First-principles data

initially bare HfN(100), after adsorbing 9.8 F per nm², 0.81 nm² cell by r2SCAN+rVV10 (remark: a rebuilt layer, which a real surface needn't reach; r2SCAN+rVV10's magnetism here may be an artefact) => mean Bader charge per added fluorine atom bonded to 2 Hf -0.75 e, average F-Hf distance for added F with 2 bonded Hf neighbors 2.087 Å
GaN(10-10), with one OH on each top Ga and one H on each top N, after replacing 2.0 OH per nm² by F, 0.99 nm² cell by r2SCAN+rVV10 => mean Bader charge per added fluorine atom bonded to 1 Ga -0.76 e, average F-Ga distance for added F with 1 bonded Ga neighbors 1.781 Å
O/Ta(110) with 13.0 O atoms nm⁻² adsorbed on the originally clean surface, surface area of 0.92 nm² per cell by r2SCAN+rVV10 => mean Bader charge per added oxygen atom bonded to 3 Ta -1.22 e, average O-Ta distance for added O with 3 bonded Ta neighbors 2.030 Å
initially bare Si(111), with adatoms and rest atoms (2×2), after adsorbing 15.6 Cl per nm², 1.53 nm² cell by r2SCAN+rVV10 (remark: a rebuilt layer, which a real surface needn't reach) => mean Bader charge per added chlorine atom bonded to 1 Si -0.76 e, average Cl-Si distance for added Cl with 1 bonded Si neighbors 2.056 Å